DFT results

crystal  space group  method  result
Na3LaCe2Se6  C2/m  r2SCAN+rVV10 shifted to the HSE06 gap  n∞ 2.15; ε∞ 4.63; RI at 589 nm 2.23; long-wavelength Δn 0.106; birefringence value (Δn) at λ = 589 nm 0.123; Abbe value 22
Ca2MgAs2  Cmc21  r2SCAN+rVV10  44 component of the elastic stiffness tensor in Voigt notation 30.0 GPa; 55 component of the elastic stiffness tensor in Voigt notation 41.4 GPa; 66 component of the elastic stiffness tensor in Voigt notation 39.8 GPa
Fe2OF2  C2/c  r2SCAN+U  density of states effective mass for electrons 0.52 m_0; electron effective density of states (Nc) at 300 K 9.3e+18 per cm³; energy difference from the first conduction band to the next with the same spin 0.57 eV; effective mass of holes 25 m_0; mh* (DOS) 14 m_0; effective valence band density of states (300 K) 1.3e+21 per cm³
YScMgRu  P4mm  DFT (r2SCAN)  G-modulus 33.5 GPa; modulus of elasticity 86.0 GPa; Poisson coefficient 0.28; volumetric mass density 4.86 g/cc; bulk modulus (K) 60.3 GPa; universal anisotropy index (5G_V/GR + KV/KR − 6) 1.5
BaCaCuGe3  Fmmm  DFT (r2SCAN)  ε′(633 nm) 8.5; ε2 at 633 nm 19
MgPtSi2  P21/m  DFT (r2SCAN)  formation energy from the elements -0.47 eV atom⁻¹
CaMg2Cu2Ge2  R-3m  DFT (r2SCAN)  free-carrier plasma energy without interband screening 3.83 eV; smallest principal Drude plasma energy ħω_p 3.04 eV; lowest plasmon excitation energy 1.03 eV; spectral width of the transmission window above the plasmon 0.00 eV; solar absorptance αs (opaque) 54 %; T_lum (film thickness 10 nm) 27 %
CaMn2Ga9  P6/mmm  DFT (r2SCAN)  volume-normalised absorption cross-section of a small spherical particle in water over 400–700 nm 9.2 μm²/μm³; volume-normalised absorption cross-section of a small spherical particle in water over 700–1350 nm 3.7 μm²/μm³
C20H28N4NiO14  P-1  r2SCAN+rVV10 shifted to the HSE06 gap  n∞ 1.71; ε∞ 2.93; RI at 589 nm 1.75; long-wavelength Δn 0.328; birefringence value (Δn) at λ = 589 nm 0.362; Abbe value 29
Y2Sc3Sb2  C2/m  r2SCAN+rVV10  bandgap calculated with spin–orbit coupling (SOC) 0.00 eV
Mg2CuAu4Sn  R-3m  DFT (r2SCAN)  first-neighbor distance r(Cu–Au) 2.69 Å; first-neighbor distance r(Mg–Au) 2.69 Å; first-neighbor distance r(Au–Sn) 2.90 Å
C18H20N8O2Pd  P-1  r2SCAN+rVV10 shifted to the HSE06 gap  n∞ 1.75; ε∞ 3.06; RI at 589 nm 1.78; long-wavelength Δn 0.251; birefringence value (Δn) at λ = 589 nm 0.279; Abbe value 28
Fe2CuGa  P4/mmm  DFT (r2SCAN)  Fe 3d orbital occupancy per atom 6.8; occupied Fe 3d band centre relative to EF -2.72 eV; Cu 3d orbital occupancy per atom 9.7; occupied Cu 3d band centre relative to EF -3.57 eV; Ga 4s orbital occupancy per atom 1.3; occupied Ga 4s band centre relative to EF -7.37 eV
Y2Au3InAl4  P-4m2  DFT (r2SCAN)  average volume of yttrium atoms by Bader partitioning 16.9 Å³; average volume of gold atoms by Bader partitioning 34.1 Å³; average volume of indium atoms by Bader partitioning 24.9 Å³; average volume of aluminum atoms by Bader partitioning 9.7 Å³
CsOsF8  P4/nmm  r2SCAN shifted to the HSE06 gap  refractive index for 589 nm light polarised normal to the c axis 1.73; refractive index along the c axis at 589 nm 1.70
C8H12ClN3O3S  P21  r2SCAN+rVV10  first-neighbor distance r(H–Cl) 2.08 Å